* Hf$_{0.5}$Zr$_{0.5}$O$_2$ in the antipolar Pbca structure, dual-substituted on the cation sublattice with 12.5% In and 12.5% Nb, stress-free, one quasi-random Hf12Zr12In4Nb4O64 cell: r²SCAN+rVV10 CN_eff(In) 6.8, mean bond length around In 2.202 angstrom, CN_eff(Hf) 6.8, mean bond length around Hf 2.134 angstrom, CN_eff(Zr) 6.8, mean bond length around Zr 2.145 angstrom
* indium-doped HfO$_2$ in the polar Pca2_1 phase, In on 12.5% of cation sites with compensating V_O on 3.12% of O sites, stress-free, one quasi-random Hf28In4O62 cell: r²SCAN+rVV10 CN_eff(In) 6.0, mean bond length around In 2.169 angstrom, CN_eff(Hf) 6.6, mean bond length around Hf 2.126 angstrom, CN_eff(O) 3.4, mean bond length around O 2.130 angstrom
* (In, Li) co-doped anatase TiO$_2$ (2 In_Ti + 2 Li_i in 8 f.u.), lowest arrangement found, stress-free, space group P1: r²SCAN+rVV10 (remark: not checked against measurements) CN_eff(In) 5.9, maximum In displacement from the ideal position 0.08 angstrom, maximum O displacement from the ideal position 0.30 angstrom, mean bond distance around Li 1.963 angstrom, min. Li bond length 1.918 angstrom, CN_eff(Li) 4.5
* polar orthorhombic (Pca21) ZrO2 with In on 6.25% of the cation sites and compensating vacancies on 1.56% of the O sites, (001) film at +2% biaxial strain, one quasi-random Zr30In2O63 cell: r²SCAN+rVV10 CN_eff(In) 6.1, mean bond length around In 2.203 angstrom, CN_eff(Zr) 6.5, mean bond length around Zr 2.154 angstrom, CN_eff(O) 3.3, mean bond length around O 2.156 angstrom
* ZrO$_2$ in the tetragonal P42/nmc phase with 6.25% indium and 6.25% tantalum substitution on the cation sublattice, stress-free, one quasi-random Zr28In2Ta2O64 cell: r²SCAN+rVV10 CN_eff(In) 5.8, mean bond length around In 2.173 angstrom, CN_eff(Zr) 6.5, mean bond length around Zr 2.148 angstrom, CN_eff(Ta) 5.6, mean bond length around Ta 2.002 angstrom
* HfO$_2$ (polar orthorhombic, No. 29) doped with In and Nb on 6.25% and 6.25% of the cation sites respectively, stress-free, one quasi-random Hf28In2Nb2O64 cell: r²SCAN+rVV10 CN_eff(In) 6.6, mean bond length around In 2.192 angstrom, CN_eff(Hf) 6.8, mean bond length around Hf 2.130 angstrom, CN_eff(Nb) 6.5, mean bond length around Nb 2.044 angstrom
* anatase TiO$_2$ supercell of 8 formula units with 2 In and 2 Ta substituting for Ti, lowest arrangement found, stress-free, space group P-1: r²SCAN+rVV10 (remark: not checked against measurements) CN_eff(In) 5.9, maximum In displacement from the ideal position 0.09 angstrom, mean bond distance around Ta 1.968 angstrom, min. Ta bond length 1.907 angstrom, CN_eff(Ta) 5.7, maximum Ta displacement from the ideal position 0.13 angstrom
* ZrO$_2$ in the tetragonal P42/nmc phase with 3.12% indium and 3.12% niobium substitution on the cation sublattice, stress-free, one quasi-random Zr30InNbO64 cell: r²SCAN+rVV10 CN_eff(In) 6.1, mean bond length around In 2.182 angstrom, CN_eff(Zr) 6.6, mean bond length around Zr 2.153 angstrom, CN_eff(Nb) 4.3, mean bond length around Nb 1.925 angstrom
* nonpolar orthorhombic Pbcn polymorph of ZrO$_2$ at cation fractions of 12.5% In and 12.5% Ta, stress-free, one quasi-random Zr24In4Ta4O64 cell: r²SCAN+rVV10 CN_eff(In) 5.8, mean bond length around In 2.152 angstrom, CN_eff(Zr) 5.7, mean bond length around Zr 2.093 angstrom, CN_eff(Ta) 5.6, mean bond length around Ta 1.980 angstrom
* indium-doped HfO$_2$ in the polar Pca2_1 phase, In on 6.25% of cation sites with compensating V_O on 1.56% of O sites, (001) film at 0% biaxial strain, one quasi-random Hf30In2O63 cell: r²SCAN+rVV10 CN_eff(In) 6.1, mean bond length around In 2.179 angstrom, CN_eff(Hf) 6.7, mean bond length around Hf 2.129 angstrom, CN_eff(O) 3.4, mean bond length around O 2.131 angstrom
* anatase TiO2 with 2 In for Ti and 2 Cl for O in 8 formula units, lowest arrangement found, stress-free, space group Cm: r²SCAN+rVV10 (remark: not checked against measurements; the anatase cell is probably only metastable) CN_eff(In) 4.7, maximum In displacement from the ideal position 0.62 angstrom, maximum O displacement from the ideal position 0.42 angstrom, maximum Cl displacement from the ideal position 0.59 angstrom
* polar orthorhombic (Pca21) ZrO2 with In on 12.5% of the cation sites and compensating vacancies on 3.12% of the O sites, stress-free, one quasi-random Zr28In4O62 cell: r²SCAN+rVV10 CN_eff(In) 5.9, mean bond length around In 2.170 angstrom, CN_eff(Zr) 6.6, mean bond length around Zr 2.141 angstrom, CN_eff(O) 3.4, mean bond length around O 2.143 angstrom
* polar orthorhombic (Pca21) Hf0.5Zr0.5O2 with In on 6.25% of the cation sites and Ta on 6.25% of the cation sites, stress-free, one quasi-random Hf14Zr14In2Ta2O64 cell: r²SCAN+rVV10 CN_eff(In) 6.5, mean bond length around In 2.192 angstrom, CN_eff(Hf) 6.7, mean bond length around Hf 2.131 angstrom, CN_eff(Zr) 6.7, mean bond length around Zr 2.145 angstrom
* antipolar orthorhombic Pbca ZrO$_2$ with an indium cation fraction of 6.25% and a compensating oxygen-vacancy concentration of 1.56% of O sites, stress-free, one quasi-random Zr30In2O63 cell: r²SCAN+rVV10 CN_eff(In) 6.3, mean bond length around In 2.185 angstrom, CN_eff(Zr) 6.8, mean bond length around Zr 2.147 angstrom, CN_eff(O) 3.4, mean bond length around O 2.147 angstrom
* rutile TiO2 with 2 In for Ti and 1 O vacancy in 8 formula units, lowest arrangement found, stress-free, space group Imm2: r²SCAN+rVV10 (remark: not checked against measurements) CN_eff(In) 6, maximum In displacement from the ideal position 0.09 angstrom, maximum O displacement from the ideal position 0.19 angstrom
* nonpolar orthorhombic Pbcn polymorph of HfO$_2$ at cation fractions of 6.25% In and 6.25% Ta, stress-free, one quasi-random Hf28In2Ta2O64 cell: r²SCAN+rVV10 CN_eff(In) 5.9, mean bond length around In 2.149 angstrom, CN_eff(Hf) 5.8, mean bond length around Hf 2.079 angstrom, CN_eff(Ta) 5.7, mean bond length around Ta 1.987 angstrom